HSE06 run on Fe₇GaAl₄ (10-10) [P-3m1], 7.0 Å film (remark: doubtful: it includes the strain energy of another functional's geometry) finished: surface energy γ = 1.9 J/m²
HSE06 run on SrFeB (100) [P4/nmm], 9.2 Å film (remark: doubtful: it includes the strain energy of another functional's geometry) finished: surface energy γ = 1.2 J/m²
r2SCAN-L run on RhPO₅ [C2/c], point defect V(O)⁰ (site 2 of 3), 28-atom cell finished: density of states within about 0.4 eV of the Fermi energy = 0.408 states/eV per atom, M_tot per cell = 0.031 Bohr magnetons, largest atomic spin magnetic moment = 0.026 Bohr magnetons
LDA run on ordered Cd₀.₅Zn₀.₅S₀.₇₅Se₀.₂₅ [Amm2], point defect In(Zn), 1 in 8 (remark: doubtful: it includes the strain energy of another functional's geometry) finished: substitution energy E_sub = 1.2 eV
mBEEF run on TiCoNiCu [P4mm], (110) surface, 4.2 Å film finished: density of states within about 0.2 eV of the Fermi energy = 0.662 states/eV per atom, spin polarization near the Fermi level = -19.26 %
r²SCAN run on BaAg₂Ge₂ (100) [I4/mmm], 9.1 Å film finished: density of states within about 0.2 eV of the Fermi energy = 0.418 states/eV per atom
HISS run on BaSi₂ [P6/mmm], point defect Au(Si), 12.5% Au finished: density of states within about 0.4 eV of the Fermi energy = 0.322 states/eV per atom
r²SCAN run on Nb4AsP3 [Pc], neutral Nb vacancy (next to 2 As and 4 P), 32-atom cell finished: avg. 1NN radial relaxation around the defect (+ outward, − inward) = -0.025 angstrom, maximum atomic displacement in the host lattice = 0.110 angstrom